[Cr(CH<sub>3</sub>N<sub>5</sub>)<sub>2</sub>(OH)<sub>2</sub>(H<sub>2</sub>O)<sub>2</sub>]+ in water, octahedral, quartet, ligand bound by 2 ring N, protonated at ring N ×2; ligand, in any protonation state: 5-aminotetrazolate by B3LYP-D4/C-PCM with no outer waters → shortest bond length from Cr to the ligand's ring N 2.055 Å, longest bond length from Cr to the ligand's ring N 2.111 Å, min. bond length (Cr-OH) 1.889 Å, maximum Cr–OH bond distance 1.909 Å, minimum Cr–O(H2O) bond distance 2.087 Å, longest Cr–water bond distance 2.107 Å